Relaxed structures from a DFT study of the reaction Al-O + NH3 → Al-NH2 + H-O of one molecule with one Al-O bond in amorphous Al2SiO5

They can include metastable forms, forms that only their symmetry keeps from distorting, and reference structures, such as a clean host or a free molecule. Many lattices were held, and may come from another functional. Learned potentials proposed many of the starting structures, and made any amorphous part.

A cell of the film with the gas or its products, at a minimum along the reaction's path (28 Al, 3 H, 1 N, 70 O and 14 Si atoms), relaxed in r2SCAN+rVV10:
116
Lattice="10.8393 -0.0528 -0.0692 -0.0423 11.0346 0.3796 -0.0398 0.3741 11.6081" pbc="T T T"
Al 4.503 9.556 0.429
O 4.153 0.228 0.583
O 2.96 8.805 0.563
Si 4.447 4.225 0.701
O 5.72 5.191 0.753
O 6.982 7.477 0.789
O 10.205 0.429 0.932
O 7.378 0.594 0.871
O 0.25 8.718 0.864
Al 9.771 9.803 0.881
Si 0.443 4.003 1.501
Si 1.696 8.917 1.559
O 0.171 5.518 1.826
O 10.101 2.93 1.875
O 5.43 9.439 1.946
O 1.769 3.313 2.064
Al 6.957 8.609 2.052
O 8.606 9.273 2.115
Si 10.161 1.341 2.216
Si 7.239 1.358 2.228
O 7.011 2.919 2.164
O 4.376 3.88 2.34
O 1.576 10.279 2.4
Al 4.486 10.891 2.744
O 2.007 7.708 2.761
O 8.692 1.142 3.036
O 6.052 0.612 3.106
O 3.315 1.207 3.073
Al 3.077 2.94 3.103
Al 0.583 6.597 3.137
Al 6.009 3.881 3.156
Al 1.894 0.135 3.469
O 0.284 1.021 3.542
O 6.729 5.319 3.67
O 10.222 7.521 3.747
O 7.25 7.928 3.729
Al 8.973 8.645 3.78
O 3.606 9.767 3.866
O 4.78 7.056 3.999
Al 3.331 7.989 4.002
H 9.675 3.288 4.136
O 1.405 5.531 4.253
Si 6.306 6.694 4.355
O 5.482 2.804 4.468
Al 9.307 0.81 4.782
Al 5.956 0.917 4.915
O 2.984 3.53 4.865
O 9.002 10.008 4.867
N 9.59 2.785 5.025
H 8.767 3.192 5.485
Si 1.91 4.749 5.513
H 10.4 3.081 5.598
O 5.386 10.255 5.63
O 2.06 10.88 5.603
O 7.601 1.106 5.665
O 2.941 8.23 5.742
Si 4.438 3.102 5.812
Al 3.6 9.934 5.781
O 6.734 6.55 5.951
O 4.639 1.465 6.077
O 10.302 0.163 6.162
O 5.05 4.538 6.259
O 0.799 4.097 6.497
O 2.76 5.701 6.538
Al 9.113 9.731 6.672
O 9.3 7.929 6.78
O 7.426 9.453 7.017
Al 7.518 7.674 7.133
Al 1.054 10.743 7.06
Al 6.508 5.001 7.215
Al 2.169 7.534 7.243
Al 7.515 1.683 7.409
O 3.579 3.019 7.371
O 7.212 3.391 7.364
Al 5.731 9.848 7.353
O 1.075 9.026 7.549
Al 3.66 1.061 7.559
O 3.908 10.298 7.582
O 1.884 0.946 7.739
Al 3.68 4.759 7.775
O 6.263 0.333 7.909
O 0.671 6.606 7.856
O 5.779 8.111 7.973
Al 0.698 4.854 8.101
O 7.708 6.139 8.137
Al 10.477 8.013 8.148
O 8.822 1.14 8.435
O 5.133 5.563 8.456
O 9.68 9.72 8.505
O 3.305 7.428 8.581
Si 4.831 7.157 8.896
O 0.262 3.14 9.018
O 2.29 4.748 8.992
Al 1.25 1.659 9.214
O 4.221 1.125 9.33
O 9.716 4.924 9.297
Si 5.73 0.427 9.451
Si 8.64 6.177 9.487
Si 9.587 10.961 9.51
O 9.556 7.45 9.558
O 0.23 0.417 9.761
O 6.624 1.577 10.059
Si 10.135 3.614 10.169
O 5.328 7.254 10.427
O 2.28 2.399 10.492
Al 2.176 4.2 10.642
O 5.456 10.087 10.607
O 7.675 5.919 10.742
O 9.039 2.748 10.831
Al 8.065 1.323 10.968
Al 3.88 1.826 10.981
O 8.787 10.703 10.969
O 0.45 4.217 11.369
O 4.664 3.261 11.47
Si 6.433 6.683 11.475
O 3.04 5.21 11.735

A cell of the film with the gas or its products, at a minimum along the reaction's path (28 Al, 3 H, 1 N, 70 O and 14 Si atoms), relaxed in r2SCAN+rVV10:
116
Lattice="10.8393 -0.0528 -0.0692 -0.0423 11.0346 0.3796 -0.0398 0.3741 11.6081" pbc="T T T"
O 2.921 5.035 0.216
Al 4.516 9.613 0.423
O 2.964 8.877 0.505
O 4.165 0.301 0.592
Si 4.285 4.361 0.715
O 5.651 5.175 0.69
O 6.842 7.497 0.843
O 0.249 8.742 0.785
Al 9.756 9.809 0.807
O 10.212 0.396 0.927
O 7.409 0.562 0.866
Si 0.474 4.001 1.437
Si 1.689 8.948 1.488
O 10.124 2.928 1.78
O 0.201 5.496 1.825
O 1.783 3.276 2.016
O 5.4 9.479 1.961
O 6.961 2.898 2.065
Al 6.931 8.666 2.056
O 8.612 9.239 2.054
Si 7.241 1.347 2.213
Si 10.154 1.36 2.164
O 4.359 3.863 2.301
O 1.56 10.297 2.349
O 2.008 7.729 2.672
Al 4.462 10.899 2.745
O 8.703 1.2 3.02
O 6.049 0.595 3.08
O 3.296 1.187 3.075
Al 3.076 2.91 3.075
Al 6.011 3.86 3.107
Al 0.632 6.594 3.099
O 0.25 1.01 3.528
O 6.704 5.313 3.639
O 10.24 7.473 3.714
O 7.259 7.934 3.707
Al 9.007 8.613 3.712
O 3.563 9.746 3.832
Al 1.832 11.135 3.824
O 4.774 7.057 3.968
Al 3.298 7.96 3.953
O 1.599 5.645 4.225
Si 6.303 6.705 4.303
O 5.522 2.784 4.427
Al 9.481 0.747 4.684
O 3.076 3.547 4.814
O 9.065 9.974 4.796
Al 5.949 0.826 4.891
H 9.2 3.265 4.966
O 7.569 1.057 5.539
N 9.58 2.507 5.542
Si 2.042 4.773 5.454
O 5.36 10.173 5.586
O 2.018 10.812 5.558
O 2.903 8.179 5.694
Al 3.573 9.89 5.734
H 10.503 2.843 5.832
Si 4.483 3.027 5.765
O 4.554 1.378 5.94
O 6.731 6.571 5.917
O 5.219 4.388 6.304
O 0.934 4.083 6.397
O 10.302 11.086 6.529
O 2.892 5.64 6.557
Al 9.12 9.696 6.622
Al 8.28 2.001 6.846
O 9.312 7.894 6.761
O 7.417 9.454 6.912
Al 7.525 7.715 7.101
Al 1.102 10.689 7.067
Al 6.533 5.175 7.165
Al 2.184 7.531 7.23
O 3.67 2.953 7.337
Al 5.715 9.838 7.326
O 7.557 3.625 7.436
Al 3.721 0.981 7.532
O 3.825 10.221 7.515
O 1.074 8.978 7.576
O 1.916 0.959 7.669
Al 3.805 4.67 7.777
O 0.715 6.533 7.835
O 6.104 0.251 7.888
Al 0.953 4.798 8.004
O 5.791 8.119 7.96
O 7.704 6.23 8.148
Al 10.485 7.963 8.136
H 8.128 3.837 8.206
O 8.822 1.17 8.28
O 5.186 5.603 8.422
O 9.59 9.662 8.487
O 3.3 7.44 8.565
O 0.268 3.248 8.913
Si 4.819 7.191 8.877
O 2.456 4.671 9.007
Al 1.21 1.684 9.106
O 4.182 1.103 9.34
Si 5.739 0.453 9.421
O 9.394 4.789 9.372
Si 9.536 10.974 9.405
Si 8.607 6.206 9.53
O 0.195 0.422 9.604
O 9.667 7.36 9.583
O 6.589 1.635 10.06
Si 10.167 3.616 10.153
O 5.239 7.298 10.425
O 2.146 2.326 10.463
Al 2.344 4.148 10.691
O 5.517 10.143 10.663
O 9.178 2.599 10.778
O 7.6 6.053 10.756
Al 8.035 1.319 10.94
Al 3.761 1.798 10.936
O 8.768 10.735 10.889
O 4.2 3.454 11.292
O 0.49 4.248 11.306
Si 6.334 6.741 11.479

A cell of the film after the reaction (28 Al, 3 H, 1 N, 70 O and 14 Si atoms), relaxed in r2SCAN+rVV10:
116
Lattice="10.8393 -0.0528 -0.0692 -0.0423 11.0346 0.3796 -0.0398 0.3741 11.6081" pbc="T T T"
O 2.96 5.007 0.196
Al 4.52 9.6 0.432
O 2.958 8.886 0.515
O 4.194 0.287 0.595
O 5.709 5.125 0.648
Si 4.326 4.338 0.693
O 7.389 0.601 0.819
O 6.967 7.413 0.803
O 0.244 8.759 0.779
Al 9.759 9.838 0.789
O 10.198 0.452 0.88
Si 0.494 3.995 1.454
Si 1.679 8.948 1.499
O 10.119 2.953 1.798
O 0.233 5.505 1.796
O 5.423 9.428 1.949
Al 6.954 8.605 2.008
O 8.606 9.262 2.026
O 6.959 2.9 2.07
O 1.792 3.27 2.051
Si 7.239 1.349 2.19
Si 10.154 1.38 2.152
O 4.361 3.878 2.29
O 1.532 10.298 2.358
O 2.007 7.725 2.681
Al 4.489 10.881 2.749
O 8.701 1.202 2.994
O 6.068 0.586 3.067
O 3.313 1.186 3.074
Al 3.098 2.918 3.104
Al 5.998 3.851 3.107
Al 0.628 6.584 3.1
Al 1.876 0.123 3.433
O 0.246 1.029 3.515
O 6.71 5.299 3.613
O 10.228 7.474 3.683
O 7.273 7.91 3.677
Al 9.006 8.624 3.682
O 3.566 9.74 3.813
O 4.786 7.054 3.975
Al 3.31 7.96 3.955
O 1.537 5.614 4.248
Si 6.317 6.684 4.294
O 5.449 2.756 4.393
Al 9.457 0.777 4.671
O 9.092 9.99 4.754
Al 5.954 0.863 4.886
H 9.143 3.304 4.941
O 3.025 3.537 4.855
O 7.596 1.045 5.522
N 9.536 2.571 5.541
Si 1.988 4.782 5.505
O 5.344 10.218 5.559
O 2.035 10.848 5.55
O 2.908 8.199 5.695
Al 3.573 9.902 5.724
H 10.448 2.937 5.837
Si 4.468 3.062 5.792
O 6.767 6.523 5.898
O 4.656 1.431 6.055
O 5.218 4.435 6.211
O 0.875 4.149 6.486
O 2.878 5.684 6.546
O 10.292 11.116 6.499
Al 9.111 9.698 6.567
O 9.347 7.898 6.731
O 7.41 9.385 6.782
Al 8.279 1.999 6.855
Al 1.09 10.718 7.04
Al 7.569 7.661 7.059
Al 6.51 5.116 7.172
Al 2.197 7.546 7.24
Al 5.744 9.802 7.279
O 3.651 3.015 7.359
Al 3.715 0.979 7.538
O 3.864 10.228 7.508
O 7.314 3.419 7.564
O 1.094 9.024 7.576
O 1.925 0.954 7.667
Al 3.692 4.722 7.819
O 0.722 6.604 7.854
O 5.835 8.074 7.93
Al 0.762 4.854 8.112
O 7.76 6.134 8.094
Al 10.492 8.02 8.12
O 8.867 1.206 8.29
O 6.201 11.155 8.293
O 5.169 5.555 8.419
O 9.561 9.7 8.431
H 7.064 3.095 8.463
O 3.343 7.43 8.565
O 0.264 3.136 8.945
Si 4.866 7.164 8.864
O 2.347 4.706 9.035
Al 1.227 1.632 9.127
O 4.24 1.07 9.308
O 9.768 4.94 9.296
Si 5.792 0.402 9.4
Si 9.543 10.98 9.39
Si 8.684 6.183 9.465
O 9.585 7.462 9.54
O 0.216 0.358 9.613
O 6.617 1.658 9.972
Si 10.204 3.615 10.147
O 2.204 2.287 10.448
O 5.356 7.257 10.392
Al 2.348 4.115 10.697
O 7.689 5.912 10.694
O 5.555 10.14 10.702
O 9.052 2.771 10.752
Al 8.045 1.371 10.912
Al 3.82 1.773 10.917
O 8.765 10.775 10.872
O 4.251 3.425 11.278
O 0.527 4.173 11.335
Si 6.444 6.658 11.437

A cell of the film with the gas or its products, at a minimum along the reaction's path (28 Al, 3 H, 1 N, 70 O and 14 Si atoms), relaxed in r2SCAN+rVV10:
116
Lattice="11.0831 -0.0884 0.2983 -0.0924 10.9986 0.2826 0.3009 0.2823 11.0026" pbc="T T T"
O 2.701 7.254 0.738
Si 1.55 8.415 0.769
Si 4.032 6.333 0.927
O 4.731 0.052 0.981
O 0.108 1.454 0.976
O 0.177 7.789 1.308
Al 6.658 7.8 1.276
Al 9.524 1.311 1.433
O 8.856 10.668 1.37
Al 1.67 1.842 1.456
O 2.018 9.684 1.633
O 5.154 7.179 1.718
O 9.448 4.9 1.766
O 7.105 3.312 1.887
O 3.723 5.135 1.937
Al 9.78 6.801 1.915
O 8.317 7.831 1.874
O 6.498 9.39 2.145
O 1.787 3.466 2.311
Al 8.254 9.502 2.474
O 4.416 2.655 2.567
Si 5.436 10.579 2.596
Si 3.356 3.822 2.728
O 6.535 0.723 2.802
Al 8.533 3.87 2.89
H 3.756 7.859 2.885
O 2.059 0.814 2.978
O 9.171 2.131 3.002
Al 6.068 2.365 2.955
H 2.327 7.149 3.315
Al 2.617 9.951 3.274
N 2.943 7.952 3.508
O 4.328 10.13 3.612
O 9.697 6.636 3.682
Al 0.901 4.163 3.815
O 7.635 5.004 3.916
O 1.158 5.864 3.956
O 8.772 9.826 4.06
O 3.11 4.107 4.311
O 0.709 2.476 4.414
O 10.023 4.039 4.387
H 3.37 7.766 4.42
Si 1.429 0.851 4.548
Al 10.022 2.161 4.583
O 6.544 2.784 4.63
Al 11.101 6.997 4.649
O 11.116 8.723 4.749
O 10.822 0.293 4.814
Al 9.031 5.527 4.994
Si 10.009 9.807 5.048
O 2.06 10.249 5.022
O 5.24 6.042 5.181
Al 6.539 4.581 5.259
Al 3.876 4.882 5.64
Al 7.102 1.595 5.832
O 6.759 8.227 5.797
O 6.814 10.897 5.95
O 8.894 1.931 5.96
O 4.046 8.259 6.012
O 1.884 1.243 6.112
O 10.175 6.447 6.072
Si 5.385 7.389 6.186
O 7.837 5.114 6.348
Al 2.552 9.098 6.299
O 5.168 3.954 6.408
Si 7.419 9.541 6.492
O 9.166 9.656 6.533
O 2.651 5.29 6.701
O 1.178 8.11 6.933
O 6.62 2.118 7.433
Si 1.122 1.207 7.517
Al 9.239 2.211 7.681
O 5.508 6.866 7.699
Al 10.595 6.978 7.666
O 11.088 2.337 7.902
Si 5.636 3.341 7.887
O 2.682 9.893 7.875
O 0.437 5.671 8.038
O 0.207 10.781 7.994
O 7.38 9.407 8.108
Al 8.015 5.138 8.157
Si 2.082 5.517 8.153
O 9.275 3.856 8.256
Al 1.077 9.169 8.442
Al 9.538 10.1 8.434
O 8.885 6.637 8.508
O 8.977 0.747 8.574
O 4.241 3.023 8.632
O 6.506 4.427 8.653
O 2.08 1.447 8.777
O 10.465 8.406 8.774
Al 11.002 3.913 8.89
O 1.915 4.013 8.922
O 2.819 6.698 8.903
Al 4.531 7.025 9.124
Si 2.883 2.71 9.444
Al 3.446 9.996 9.434
O 4.392 0.445 9.506
O 4.777 8.805 9.502
Al 6.489 9.295 9.596
Al 8.999 7.85 9.892
O 1.867 9.267 10.144
O 9.06 9.673 10.117
Al 8.612 0.312 10.372
O 4.891 6.105 10.527
O 7.237 7.993 10.527
O 6.737 10.862 10.451
Si 5.529 0.865 10.551
O 6.084 2.357 10.579
O 10.752 4.193 10.568
O 8.154 4.791 10.604
O 8.763 2.045 11.02
O 2.948 2.516 11.022
O 9.864 6.782 11.013
Al 7.452 3.268 11.128
Si 9.63 5.159 11.123

A cell of the film with the gas or its products, at a minimum along the reaction's path (28 Al, 3 H, 1 N, 70 O and 14 Si atoms), relaxed in r2SCAN+rVV10:
116
Lattice="11.0831 -0.0884 0.2983 -0.0924 10.9986 0.2826 0.3009 0.2823 11.0026" pbc="T T T"
Si 1.634 8.514 0.672
O 2.978 7.582 0.777
O 4.714 0.06 0.945
Si 4.123 6.423 0.947
O 0.131 1.538 1.001
O 0.332 7.696 1.095
Al 1.731 1.809 1.441
Al 6.766 7.714 1.368
O 8.874 10.655 1.416
Al 9.555 1.298 1.452
O 1.852 9.819 1.576
O 9.516 4.824 1.755
O 3.417 5.248 1.78
O 5.371 6.895 1.844
O 7.11 3.254 1.916
Al 9.914 6.82 1.863
O 8.42 7.843 2.021
O 6.48 9.357 2.133
O 1.808 3.443 2.357
O 4.424 2.78 2.451
Al 8.218 9.537 2.546
Si 5.309 10.466 2.579
Si 3.374 3.945 2.676
H 2.232 7.359 2.824
Al 8.535 3.852 2.892
O 6.269 0.648 2.958
O 2.047 0.81 2.981
O 9.135 2.069 3.013
Al 6.017 2.345 2.963
Al 2.417 9.842 3.249
O 4.157 9.814 3.423
Al 0.636 3.995 3.615
O 10.127 6.519 3.577
N 2.08 7.908 3.677
O 7.741 5.135 3.85
O 8.577 10.014 4.147
O 3.423 4.34 4.242
H 2.918 7.644 4.214
O 9.948 3.976 4.317
O 1.155 5.514 4.274
Al 0.349 7.232 4.331
O 0.648 2.44 4.387
H 2.114 5.452 4.428
Si 1.396 0.844 4.535
Al 9.961 2.058 4.599
O 6.611 2.85 4.596
O 10.76 0.322 4.841
O 10.861 8.794 4.752
Al 9.197 5.616 4.907
O 1.983 10.259 5.015
Si 9.843 9.895 5.1
Al 6.673 4.672 5.205
O 5.396 6.076 5.191
Al 4.076 4.925 5.699
O 4.031 8.234 5.821
O 6.751 8.341 5.809
Al 7.089 1.676 5.861
O 8.876 1.92 5.981
O 10.299 6.534 5.989
O 1.889 1.291 6.071
Si 5.395 7.461 6.132
O 6.676 10.992 6.13
Al 2.587 9.093 6.209
O 7.98 5.176 6.282
O 5.326 3.954 6.418
Si 7.342 9.632 6.6
O 9.082 9.78 6.615
O 2.789 5.326 6.693
O 1.223 8.117 6.867
Si 1.139 1.261 7.485
O 6.842 2.268 7.522
Al 10.661 7.018 7.608
Al 9.119 2.236 7.722
O 5.435 6.952 7.654
O 2.768 9.887 7.782
O 11.072 2.347 7.897
Si 5.75 3.438 7.942
O 0.489 5.67 7.943
O 0.274 10.807 7.973
Al 8.088 5.207 8.082
Si 2.13 5.535 8.118
O 7.323 9.378 8.185
O 9.286 3.891 8.251
Al 1.156 9.191 8.376
O 8.954 6.683 8.478
Al 9.623 10.139 8.461
O 9.014 0.75 8.618
O 4.333 3.086 8.637
O 6.558 4.603 8.644
O 2.159 1.485 8.704
Al 11.022 3.934 8.831
O 10.544 8.428 8.754
O 1.974 4.031 8.873
O 2.802 6.732 8.912
Al 4.517 7.083 9.115
Al 3.52 10.06 9.341
O 4.477 0.499 9.434
Si 2.946 2.741 9.409
O 4.804 8.845 9.516
Al 6.51 9.28 9.694
Al 9.052 7.865 9.88
O 1.955 9.343 10.058
O 9.134 9.675 10.127
Al 8.653 0.297 10.401
Si 5.571 0.879 10.54
O 10.806 4.242 10.505
O 4.923 6.198 10.52
O 6.782 10.865 10.501
O 6.136 2.372 10.555
O 8.18 4.764 10.645
O 7.313 8.004 10.61
O 8.802 2.03 11.042
O 2.972 2.522 10.988
O 9.841 6.776 11.034
Si 9.66 5.138 11.123
Al 7.496 3.25 11.162

A cell of the film after the reaction (28 Al, 3 H, 1 N, 70 O and 14 Si atoms), relaxed in r2SCAN+rVV10:
116
Lattice="11.0831 -0.0884 0.2983 -0.0924 10.9986 0.2826 0.3009 0.2823 11.0026" pbc="T T T"
Si 1.638 8.503 0.671
O 2.974 7.559 0.771
O 4.713 0.054 0.949
Si 4.129 6.405 0.925
O 0.126 1.534 1.001
O 0.33 7.694 1.096
Al 1.726 1.806 1.443
Al 6.759 7.705 1.371
O 8.867 10.653 1.419
Al 9.55 1.296 1.456
O 1.865 9.807 1.575
O 3.43 5.196 1.71
O 9.513 4.824 1.757
O 5.364 6.878 1.839
O 7.104 3.254 1.923
Al 9.911 6.818 1.865
O 8.415 7.837 2.022
O 6.474 9.347 2.137
O 1.807 3.436 2.365
O 4.416 2.751 2.476
Al 8.212 9.531 2.547
Si 5.309 10.463 2.583
Si 3.378 3.935 2.663
H 2.236 7.359 2.823
Al 8.531 3.852 2.896
O 6.279 0.641 2.955
O 2.039 0.803 2.979
O 9.132 2.068 3.017
Al 6.019 2.337 2.971
Al 2.419 9.839 3.251
O 4.157 9.818 3.433
Al 0.633 3.992 3.616
O 10.126 6.521 3.579
N 2.083 7.903 3.678
O 7.741 5.137 3.851
O 8.578 10.006 4.147
O 3.438 4.386 4.213
H 2.92 7.639 4.216
O 9.945 3.975 4.319
O 1.155 5.511 4.27
Al 0.35 7.229 4.331
O 0.645 2.438 4.391
H 2.119 5.454 4.401
Si 1.393 0.841 4.535
Al 9.958 2.057 4.602
O 6.614 2.85 4.601
O 10.757 0.32 4.842
O 10.864 8.792 4.757
Al 9.197 5.616 4.908
O 1.982 10.258 5.016
Si 9.843 9.891 5.101
Al 6.673 4.675 5.206
O 5.403 6.086 5.186
Al 4.077 4.941 5.69
O 4.032 8.238 5.823
O 6.756 8.35 5.802
Al 7.089 1.68 5.869
O 8.876 1.923 5.988
O 10.302 6.532 5.991
O 1.888 1.29 6.071
Si 5.402 7.469 6.125
O 6.678 10.996 6.13
Al 2.588 9.095 6.212
O 7.981 5.177 6.283
O 5.32 3.964 6.414
Si 7.345 9.637 6.6
O 9.083 9.781 6.616
O 2.786 5.318 6.688
O 1.224 8.119 6.871
Si 1.142 1.262 7.487
O 6.828 2.269 7.524
O 5.447 6.96 7.646
Al 10.661 7.02 7.61
Al 9.135 2.238 7.724
O 2.767 9.893 7.783
O 11.077 2.352 7.899
Si 5.744 3.446 7.939
O 0.492 5.674 7.946
O 0.274 10.81 7.977
Al 8.088 5.208 8.081
Si 2.133 5.536 8.115
O 7.325 9.382 8.185
O 9.288 3.894 8.253
Al 1.156 9.193 8.378
O 8.954 6.685 8.479
Al 9.622 10.141 8.463
O 9.016 0.754 8.621
O 4.331 3.095 8.64
O 6.557 4.607 8.641
O 2.16 1.49 8.706
Al 11.025 3.94 8.835
O 10.543 8.431 8.756
O 1.975 4.038 8.881
O 2.81 6.736 8.9
Al 4.523 7.094 9.1
Al 3.518 10.066 9.342
O 4.471 0.505 9.441
Si 2.946 2.746 9.413
O 4.806 8.853 9.51
Al 6.511 9.285 9.695
Al 9.05 7.867 9.883
O 1.957 9.339 10.059
O 9.132 9.677 10.129
Al 8.65 0.299 10.403
Si 5.567 0.881 10.546
O 10.803 4.243 10.509
O 4.946 6.209 10.496
O 6.78 10.87 10.502
O 6.127 2.375 10.569
O 8.175 4.764 10.65
O 7.312 8.008 10.612
O 8.798 2.03 11.048
O 2.968 2.523 10.993
O 9.837 6.775 11.036
Si 9.656 5.137 11.126
Al 7.492 3.25 11.169

A cell of the film after the reaction (28 Al, 3 H, 1 N, 70 O and 14 Si atoms), relaxed in r2SCAN+rVV10:
116
Lattice="11.0831 -0.0884 0.2983 -0.0924 10.9986 0.2826 0.3009 0.2823 11.0026" pbc="T T T"
Si 1.523 8.3 0.797
O 2.616 7.08 0.886
O 0.127 1.56 1.024
Al 6.625 7.883 1.028
O 4.787 0.14 1.058
Si 4.037 6.325 1.068
Al 1.693 1.975 1.438
O 0.123 7.737 1.361
O 8.955 10.69 1.409
Al 9.546 1.347 1.47
O 5.189 7.273 1.638
O 9.389 4.87 1.726
O 8.261 7.784 1.734
O 2.027 9.487 1.781
O 7.093 3.261 1.919
Al 9.728 6.764 1.863
O 6.582 9.476 1.938
O 3.967 5.175 2.199
O 1.866 3.557 2.306
Al 8.323 9.425 2.381
Si 5.481 10.494 2.604
O 4.43 2.617 2.667
Si 3.424 3.835 2.815
O 2.132 0.898 2.946
Al 8.514 3.874 2.9
O 6.474 0.634 2.988
O 9.154 2.137 3.03
Al 6.087 2.307 3.01
Al 2.678 10.164 3.201
O 4.353 9.847 3.503
O 9.683 6.628 3.631
Al 0.988 4.201 3.85
O 7.63 5.022 3.919
O 1.24 5.886 3.991
O 8.836 9.701 3.979
Al 0.057 7.084 4.236
O 0.173 8.805 4.324
O 0.749 2.488 4.397
O 3.071 4.05 4.395
O 10.057 4.058 4.376
Si 1.442 0.869 4.521
Al 10.06 2.202 4.568
O 6.646 2.77 4.642
O 10.871 0.287 4.68
Si 10.116 9.766 4.92
O 2.129 10.259 4.95
Al 9.057 5.545 4.973
Al 6.583 4.569 5.28
O 5.292 6.051 5.374
Al 3.893 4.891 5.651
Al 7.207 1.581 5.819
O 6.767 8.248 5.824
O 8.975 1.936 5.972
O 10.185 6.51 5.996
O 3.992 8.254 5.952
O 7.058 10.877 5.953
O 1.857 1.182 6.105
Si 5.359 7.477 6.228
O 5.169 3.864 6.325
O 7.901 5.062 6.346
Al 2.468 9.043 6.266
Si 7.646 9.486 6.429
O 9.349 9.595 6.404
O 2.75 5.318 6.772
O 1.14 8.065 6.949
H 5.014 9.949 6.98
O 6.578 2.032 7.426
Si 1.123 1.128 7.53
Al 10.602 6.968 7.614
Al 9.318 2.143 7.688
Si 5.614 3.312 7.827
O 11.114 2.287 7.909
O 0.406 5.593 7.95
O 5.506 7.275 7.897
O 2.604 9.833 7.872
N 5.289 10.174 7.936
H 5.688 11.107 7.859
O 0.187 10.738 8.038
O 7.774 9.241 8.063
Al 8.05 5.069 8.159
Si 2.036 5.472 8.159
O 9.267 3.766 8.284
O 6.458 4.458 8.531
O 8.909 6.565 8.47
Al 9.534 10.016 8.481
O 8.956 0.702 8.582
O 4.224 3.009 8.574
Al 1.083 9.101 8.558
O 2.085 1.416 8.767
O 10.438 8.365 8.763
Al 11.002 3.866 8.886
O 1.889 3.964 8.902
Al 6.231 8.766 8.93
O 2.684 6.65 8.98
H 6.969 0.458 9.099
Al 3.791 10.07 9.132
Al 4.336 6.97 9.348
Si 2.887 2.675 9.419
O 4.277 0.557 9.66
Al 8.979 7.838 9.83
O 4.621 8.654 9.835
O 1.747 9.134 10.225
O 9.139 9.662 10.217
O 7.187 7.992 10.283
O 6.751 11.127 10.305
Al 8.72 0.286 10.429
Si 5.444 1.004 10.625
O 6.005 2.491 10.62
O 10.739 4.173 10.554
O 8.126 4.757 10.551
O 4.772 5.952 10.653
O 2.966 2.572 11.006
O 9.836 6.751 10.96
O 8.755 2.036 11.056
Si 9.603 5.14 11.081
Al 7.446 3.268 11.167

A cell of the film with the gas or its products, at a minimum along the reaction's path (28 Al, 3 H, 1 N, 70 O and 14 Si atoms), relaxed in r2SCAN+rVV10:
116
Lattice="10.8917 -0.079 0.1171 -0.082 11.3773 -0.0126 0.1169 -0.006 10.499" pbc="T T T"
Si 7.98 9.78 0.081
Al 9.288 3.289 0.232
O 2.093 6.281 0.305
O 0.718 0.033 0.411
O 6.192 6.316 0.416
Al 10.701 7.856 0.527
O 8.483 8.19 0.51
O 1.464 8.833 0.49
O 5.558 1.082 0.809
O 10.794 2.667 0.801
Al 3.906 2.104 1.005
Si 0.791 10.146 1.316
O 7.336 10.658 1.306
O 2.14 2.286 1.402
O 3.968 7.509 1.375
O 8.682 4.279 1.532
O 10.232 9.321 1.586
N 4.369 10.269 1.749
Si 6.769 0.725 1.85
H 4.461 9.248 1.768
Al 2.83 6.026 1.851
O 7.764 1.998 1.956
Si 0.842 3.049 1.976
Al 5.44 6.66 2.014
O 10.27 6.837 1.964
H 3.382 10.431 1.999
O 4.34 5.146 2.073
O 1.213 4.638 2.242
Al 8.892 8.003 2.307
H 4.914 10.637 2.534
O 1.683 10.301 2.641
Si 7.843 3.532 2.698
O 7.008 7.544 2.68
O 4.239 2.408 2.771
O 6.441 4.273 2.978
Al 0.432 6.06 2.995
O 0.189 2.348 3.25
O 6.234 0.391 3.346
O 2.085 6.782 3.269
Al 4.766 4.006 3.482
O 4.988 6.952 3.91
O 9.083 8.665 3.867
O 8.603 3.288 4.091
Si 6.35 7.802 4.189
Al 4.087 1.511 4.294
Al 9.662 1.956 4.285
Al 2.171 10.044 4.264
O 5.96 9.382 4.429
O 8.659 0.502 4.581
O 10.601 5.89 4.644
O 3.585 11.186 4.575
O 3.449 4.877 4.656
Al 7.04 10.947 4.66
Al 3.216 6.786 4.774
O 2.482 2.201 5.004
O 5.106 2.812 5.027
O 3.195 8.743 5.006
O 0.77 10.311 5.244
O 7.387 7.421 5.376
Si 8.717 8.417 5.399
Al 4.607 10.009 5.525
O 10.575 1.423 5.766
Al 2.787 3.793 5.863
Si 0.042 6.655 5.933
O 8.196 9.879 5.909
O 5.957 -0.017 6.003
Si 1.235 1.797 6.05
O 1.646 6.976 6.058
Al 9.365 -0.039 6.171
O 9.952 7.876 6.27
O 4.033 6.779 6.546
Al 5.5 3.471 6.593
O 1.207 3.324 6.698
O 6.041 5.099 6.761
O 1.844 0.609 6.945
Si 0.948 10.543 6.852
Al 2.889 8.194 7.055
O 4.445 9.296 7.117
O 3.847 3.525 7.241
O 10.457 5.548 7.203
Al 6.565 0.562 7.542
O 8.322 0.686 7.454
O 10.334 10.775 7.489
O 8.44 3.925 7.609
Si 5.166 6.185 7.559
O 1.736 9.401 7.564
O 6.36 2.358 7.732
Si 9.314 5.171 8.258
O 5.941 7.419 8.315
Al 0.716 3.409 8.506
O 1.844 4.999 8.529
Al 5.442 9.243 8.578
Si 7.57 3.05 8.662
Al 9.591 0.618 8.795
O 0.095 1.734 8.763
O 8.422 6.336 8.841
O 2.772 7.473 8.782
O 5.706 11.092 8.822
Al 3.394 3.95 8.945
O 4.578 5.382 8.912
O 2.163 2.785 9.29
Si 1.63 6.396 9.282
O 10.174 4.275 9.38
O 0.176 7.057 9.428
O 8.518 2.083 9.605
O 6.954 9.059 9.631
Al 7.261 7.255 9.71
O 6.963 4.002 9.771
O 9.117 10.657 9.802
O 4.231 9.387 9.859
Al 1.617 1.439 10.285
O 3.387 0.786 10.384
O 4.363 3.505 10.447
Al 5.558 4.795 10.35
Al 4.659 11.08 10.378
Al 3.169 8.14 10.465
